Simulation summary

cubic diamond (C), Mg–S defect pair (Mg_C–S_C), charge -1, spin 1/2, about Cs symmetry, nucleus: C with 4 C at 1.54 to 1.55 Å, 3.07 Å from the atom with the most spin | HSE06 (remark: this charge is never the stable one; probably depends on the cell's size) | ¹³C hyperfine A-tensor eigenvalue closest to zero: 33.9 MHz | intermediate-magnitude principal value of the ¹³C hyperfine tensor: 34.4 MHz | largest-magnitude principal value of the ¹³C hyperfine tensor: 36.7 MHz | core polarisation term of the ¹³C isotropic HFCC: 0.48 MHz
Ti(CH3)Cl3 adsorbed on Si/Ti-terminated Ti5Si3(0001) | optB88-vdW//rev-vdW-DF2 (remark: the same calculation in rev-vdW-DF2 missed its lab check; the program warned about an electronic state; some starts fell apart, so it may be short-lived) | ΔE_ads (negative for stable adsorption): -2.83 eV | formation energy relative to Ti(s), CH4(g), HCl(g) and H2(g): -6.00 eV
SiH2I adsorbed at 1.3 iPr-amd nm⁻² precoverage on the Si-terminated CoSi2(111) surface, 1.49 nm² cell, iPr-amd: N,N'-diisopropylacetamidinate | r2SCAN+rVV10//rev-vdW-DF2 (remark: the same calculation in rev-vdW-DF2 missed its lab check on clean surfaces) | formation energy E_f with respect to gaseous SiH4, HI and H2: -2.08 eV
TaC (space group Fm-3m), in tension along [110], other stresses relaxed | r²SCAN (remark: past the first instability in r2SCAN) | E_strain at tensile strain ε = 25%: 646.2 meV/atom | E_strain at tensile strain ε = 27.5%: 737.3 meV/atom | E_strain at tensile strain ε = 30%: 830.1 meV/atom | E_strain at tensile strain ε = 32.5%: 924.7 meV/atom | E_strain at tensile strain ε = 35%: 1020.2 meV/atom | E_strain at tensile strain ε = 37.5%: 1115.8 meV/atom
the reaction CH3CH2I* → C2H5* + I* on Ru(0001) precovered with 2.0 CH2CHCHCH2 per nm², 1.02 nm² cell | rev-vdW-DF2 (remark: the barrier may be too low, as DFT didn't follow the whole path) | length of the breaking C-I bond in the transition state: 2.87 Å | magnitude of the imaginary frequency at the transition state in the rigid-slab approximation: 98 1/cm | net adsorbate charge at the transition state from Bader analysis: -0.17 e | ΔE_ZPE‡ for the forward reaction: -0.07 eV
GaAs (space group F-43m, cubic), substitutional Ni on the Ga site at the As-core 30° Shockley partial, Burgers vector 1/6⟨112⟩, line along ⟨110⟩, glide plane (111), core structure: glide set, with its core atoms paired along the line, one defect per 16.0 Å of line | r²SCAN (remark: this method missed its lab check in Si; includes the potential of a charged line, which depends on the cell) | dislocation binding energy of the defect with charge -1, positive if attractive: 0.61 eV
single N2 molecule on a pristine free-standing InSe monolayer, at the transition state for permeation | r2SCAN+rVV10 (remark: bonds of the sheet break open) | harmonic wavenumber ν̃ of the highest-frequency guest mode (rigid membrane): 2207 1/cm | frozen-sheet ν̃_harm of the 2nd highest guest mode: 387 1/cm | 3rd highest harmonic vibrational frequency of the guest (sheet fixed): 274 1/cm | 4th largest harmonic eigenfrequency of the guest with the host lattice fixed: 107 1/cm
second transition state in the aqueous oxidation of the Ge-Ge bond of GeH(GeH3)(OH)-GeH3 (a cluster model of germanium) by peracetic acid with HF, 3 further explicit waters, etchant at 1 mol/L, its parts already together, multistep oxidation; at this point: 2 Ge-O bonds form, Ge-Ge breaks and O-O breaks | B3LYP-D4/C-PCM | interatomic distance r(Ge-Ge) for the bond to the departing group: 2.591 Å | modulus of the imaginary frequency ωi: 503 1/cm | incipient Ge–O bond length: 3.221 Å | forming bond–leaving group bond angle: 91 deg
HF2⁻ attack on the Si-Si bond of Si(NH2)3-SiH3 in water (cluster model of silicon-rich silicon nitride), 3 additional explicit waters, etchant concentration 1 mol/L, associative mechanism, alternative to the lowest-energy path located | r2SCAN-D4/SMD//B3LYP-D4 (remark: this method missed its lab check) | overall free-energy barrier ΔG‡ (25 °C, largest climb from the reactants or any earlier minimum): 80.9 kJ/mol
gas-phase protolytic ligand exchange between VCl4 and (CH3)3CNH2 forming V((CH3)3CNH)Cl3 and HCl | ωB97X-D3(BJ) | r(V–N) for the bond formed in the first product: 1.77 Å | MBO of the newly formed V–N bond in product 1: 1.34 | partial atomic charge (Hirshfeld) on V in product 1: 0.36 e | d(H–Cl) of the new bond in the second product: 1.28 Å | Mayer bond order between the newly bonded H and Cl atoms in the second product: 0.99
a regular Si-O bond near the interface of nitrided SiO2 on Si(001), 0.9 Å into the amorphous SiO2 from interface 1, total charge 0, reaction: among the atoms of Si-O + HF, a step that breaks F-H and forms Si-F and O-H | RPBE (remark: one path at one site in one model; a more direct path may be much lower; not checked against measurements) | transition-state energy relative to the isolated neutral site and gas-phase HF: 1.86 eV
single S atom inserted into amorphous Ta4N5, zero-point energy omitted, average of the model structures | PBEsol on rescaled r2SCAN geometries (remark: not checked against measurements; a most stable site has a host atom moved to another place, and a lower one may have been missed; a site's energy may be too low, if the glass itself settled; leaves out a cell with no converged saddle; for H in metallic glasses such barriers are mostly above the measured ones; a learned potential made the glass) | diffusivity activation energy (Ea): 3.95 eV
amorphous indium gallium oxide with an atomic In:Ga ratio of 1:5, O atom (neighbours Ga at 1.98 Å (which has 5 O), Ga at 1.99 Å (5 O), In at 2.08 Å (4 O)), defect-free, melt-quenched sample 7 | HSE06 ΔSCF on r2SCAN geometries (remark: not checked against measurements; a learned potential made the glass) | ΔBE(O 1s) relative to the O mean in the defect-free film: -0.86 eV
3C-SiC (space group F-43m, cubic), C–H defect pair (C_Si–H_i), 3C polytype, charge 0, C3v symmetry, local vibrational mode: the 3rd highest of 5, mostly of atoms other than the defect's H and C, degenerate, in a phonon gap | PBEsol at r2SCAN's lattice (remark: its lab check passed, but had no case like this) | harmonic wavenumber: 711 1/cm
MgO, Li–vacancy defect pair (Li_Mg–V_O), charge 0, spin 1/2, about C4v symmetry, nucleus: Mg with 5 O at 2.03 to 2.09 Å, with the most spin | HSE06 (remark: the isotropic part lacks core polarization) | magnesium-25 hyperfine interaction along the principal axis of weakest coupling: -14.5 MHz | intermediate-magnitude principal value of the ²⁵Mg hyperfine tensor: -14.5 MHz | largest-magnitude principal value of the ²⁵Mg hyperfine tensor: -19.8 MHz
aqueous [VO2F2(OH)]²⁻/[VOF2(OH)2]²⁻ redox pair with addition of one H⁺ | PBE0-D3(BJ)/SMD//B3LYP-D4 with no outer waters (remark: the same calculation in ωB97M-V/SMD missed its lab check; the method's mean absolute error on like measurements is 0.38 V) | E°_red (vs. SHE): 0.75 V
rearranged form of amorphous Ta2O5 with OH, after adsorbing 6.3 HCl per nm², reaction HCl(g) → HCl(surface, split or whole), 1.27 nm² cell | r2SCAN+rVV10 (remark: not checked against measurements; a rebuilt layer, which a real surface needn't reach; one patch of a glass that a learned potential made; the starting surface has a lower form) | mean reaction energy between zero coverage and this coverage: -0.90 eV | avg. reaction energy, initial coverage 4.7 nm⁻², final coverage as stated: -0.53 eV
H-passivated Si0.5Ge0.5(100)-2×1 surface with one H atom per dimer atom, band of the C-H stretch of CH2 bonded to C and N (mixed with the symmetric C-H stretch of CH3 bonded to N; the lower in wavenumber of 2 such; 3 modes per cell) at the reacting site after the step Si-H* + Hf(NEtMe)4 → Si-Hf(NEtMe)3* + HNEtMe, slab model with a cell area of 1.2 nm² | GGA-PBEsol (remark: one random arrangement of the alloy; the product may have lower forms) | mean harmonic wavenumber weighted by IR intensity: 2874 1/cm
gaseous MoCl5(hmds), name: (bis(trimethylsilyl)amido)pentachloromolybdenum | binary-encounter-Bethe (BEB) theory on Hartree-Fock orbitals with an ωB97M-V threshold (remark: not checked against measurements) | peak total electron-impact ionisation cross-section: 43.5 Å² | electron energy at the ionization cross section maximum: 73 eV
bare monoclinic ZrO2(-111), ligand transfer O* + BF3 → O-BF2* + F*, which hands F to a top Zr atom (originally bonded to 6 O), 1.33 nm² cell | RPBE//r2SCAN+rVV10 (remark: not checked against measurements; the ligand ends on another atom) | reaction energy referenced to the separated reactants: -1.09 eV | energy change of reaction from isolated reactants to product, best site found: -0.69 eV
FE BaTiO3 (tetragonal, P4mm, (001) orientation) between the O-terminated (110) faces of two RuO2 electrodes shorted together, 11 cation planes thick, ending in TiO2, rutile RuO2 strained to fit the film, abrupt single-domain model, polarity named as it started, at the interface that the polarization points toward | r2SCAN+rVV10 (remark: not checked against measurements; the film didn't stay uniform, so its phase and any polarization are only the starting ones) | d(outermost film cations–first electrode plane): 1.63 Å | rumpling of the electrode's first atomic plane: 0.06 Å | total Bader charge in the interface-side half of the electrode slab: -1.01 e/nm² | average Bader charge of the film's outermost O atoms: -1.13 e | maximum height of the film's O atoms above its outermost cation plane: 0.73 Å
amorphous indium gallium zinc oxide with an atomic ratio of In:Ga:Zn = 2:1:1, O atom (bonded to 3 In and 1 Ga; 2.56 Å from the defect) at an O vacancy (charge +2; the missing O was bonded to 3 In and 1 Ga; nearest metals In at 2.2 Å, In at 2.3 Å, Ga at 2.4 Å, In at 2.5 Å and In at 3.3 Å) | r²SCAN (remark: such values missed their lab check; a learned potential made the glass) | ¹⁷O quadrupolar coupling constant C_Q: 3.32 MHz | EFG tensor asymmetry: 0.43
bare β-Si3N4(10-10), surface Si atom (bonded to 3 N, and to C of the adsorbate; 0.3 Å above the adsorbate-free surface's top heavy atom) beside reacted aniline (split into C6H6N (on Si) and H (on N)), coverage 0.76 per nm² | r2SCAN ΔSCF on r2SCAN+rVV10 geometries (remark: its lab check passed, but had no case like this; other products may be lower) | binding energy Eb of the silicon 2p3/2 level with respect to the vacuum level of the surface without adsorbates (calibrated to one measured line): 107.88 eV | EB(Si 2p3/2) − EB(substrate Si 2p3/2): 0.50 eV | initial-state component of the Si 2p3/2 binding energy shift with respect to the substrate line: 0.64 eV | final-state relaxation term in BE(Si 2p3/2) − BE(substrate Si 2p3/2): -0.14 eV
F-terminated Si(100)-(2×1) (one F per dimer atom), etch step (*Si)2SiF2 + Cl2(g) → (*Si)SiClF2 + *SiCl (Cl2 breaking the Si-Si back bond; once the site has reacted with 1 F2), lateral cell size: 1.18 nm² | HSE06-D3(BJ)//r2SCAN+rVV10 with a CCSD(T) cluster correction (remark: r2SCAN+rVV10 missed its lab check on barriers; a lower path may exist; for an etchant aimed at that atom, though a free one may go elsewhere; the molecule's second half may instead land elsewhere or escape) | reverse barrier: 3.47 eV
monoclinic HfO2 (space group P21/c), Tc on Hf's site, charge -1, spin 1, about C1 symmetry, nucleus: Hf with 7 O at 2.04 to 2.24 Å, 3.33 Å from the atom with the most spin | r2SCAN on HSE06 geometries | net unpaired spin inside the atomic Voronoi polyhedron: 0.004 electrons
corundum (Al2O3), Hg substituting for Al, charge +1, spin 1, about C3 symmetry, nucleus: O with 4 Al at 1.84 to 2.01 Å, 4.2 Å from the atom with the most spin, mean of 3 alike | r2SCAN on HSE06 geometries (remark: in a test radical the isotropic part was over 25% off the all-electron value) | ¹⁷O A_iso: -3.97 MHz | anisotropic ¹⁷O hyperfine coupling constant b (A∥ = a + 2b): -2.35 MHz
AlN, O–Zr defect pair (O_N–Zr_Al), charge -1, spin 1/2, about Cs symmetry, nucleus: Al with 4 N at 1.88 to 1.90 Å, 5.32 Å from the atom with the most spin, mean of 2 alike | DD-PBE0 on HSE06 geometries (remark: the isotropic part lacks core polarization) | isotropic hyperfine parameter a for ²⁷Al: 14.3 MHz | axial part b of the aluminum-27 hyperfine interaction (A∥ = A_iso + 2b): 0.89 MHz
bare (010)-oriented β-Ga2O3 surface, surface Ga atom (bonded to 3 O, and to N of the adsorbate; level with the adsorbate-free surface's top heavy atom) beside the adsorbed product of the step NH3 → NH2* + H* (NH3 dissociates at a bond to H), surface coverage 0.73 nm⁻² | PBEsol ΔSCF on r2SCAN+rVV10 geometries (remark: its lab check passed, but had no case like this; the surface is metastable, as it has a lower form; its calibration, in a metal, may not carry over; the product may have lower forms) | binding energy Eb of the gallium 2p3/2 level with respect to the vacuum level of the surface without adsorbates (calibrated to one measured line): 1122.88 eV
H2 on O-precovered Ir(211) (9.1 O/nm²), periodic surface cell of 1.09 square nanometres | rev-vdW-DF2 (remark: a pose with a barely broken bond is lower; an adsorbed state may be short-lived; the layer has a lower arrangement that the search missed; the search may have missed a lower arrangement of the layer) | H–H bond distance in the adsorbate: 0.75 Å
clean InAs(001) beta2(2x4), reaction Zn(C2H5)2(g) → ZnC2H5* + C2H5* (dissociative adsorption; ZnC2H5 goes to the As atom and C2H5 to the In atom) at a threefold atom at the trench's edge and the dimer atom that it bears (bare In and bare As), 2.96 nm² simulation cell | r2SCAN+rVV10 | transition-state interatomic distance of the Zn–As bond made in the reaction: 2.51 Å | transition-state interatomic distance of the C–In bond made in the reaction: 2.40 Å | transition-state interatomic distance of the Zn–C bond broken in the reaction: 2.22 Å | lower bound on the magnitude of the imaginary frequency at the transition state: 32 1/cm
amorphous indium gallium oxide with an atomic In:Ga ratio of 2:1, In atom (with a share of the trapped electrons; neighbours O at 2.16, 2.18, 2.18 and 2.21 Å; nearest metal In at 2.83 Å; 2.98 Å from the defect) at interstitial H (charge -1; as a hydroxyl; nearest metals In at 2.8 Å, In at 2.9 Å, Ga at 2.9 Å, In at 3.0 Å and In at 3.1 Å) | r²SCAN (remark: a learned potential made the glass; metals trap two of the electrons, and in HSE06 such forms are almost never as stable as charge +1; includes a lasting rearrangement of the glass) | excess s-electron population in the atomic sphere over that of the same atom in the absence of the defect: 0.06
oxygen vacancy with incorporated fluorine near the interface between amorphous ZrO2 and the amorphous SiO2 beneath it, d_int = 1.2 Å (in a-ZrO2, from interface #1) | HISS (remark: one site in one model; the defect moves or rebonds away from this site; a lower structure may be missing; includes a wider rearrangement of the stack; its depth differs with its charge; not checked against measurements) | binding energy of F relative to a free F atom (positive if bound), Fermi level at the VBM of amorphous ZrO2: 1.57 eV | energy released on binding a free F atom, with the Fermi level at mid-gap of amorphous ZrO2: 4.50 eV